Calculated properties

Nb substituting for Ru in RuO2 in Pa-3 (1 in 8) was studied in r2SCAN, where its density of states within about 0.4 eV of the Fermi level equals 0.557 states/eV per atom.

GaIn3MgBa in P3m1 was studied in optB86b-vdW, where its density of states within about 0.4 eV of the Fermi level equals 0.512 states/eV per atom.

Within SCAN+rVV10, Sn on the Tl site in TlAgFr2I6 in Fm-3m (1 of 4 replaced) (remark: doubtful) is found to have a density of states within about 0.4 eV of the Fermi level of 0.270 states/eV per atom.

W substituting for Nb in NbVSb4 in Cm (1 in 6) was studied in TM, where its density of states within about 0.4 eV of the Fermi level equals 0.391 states/eV per atom.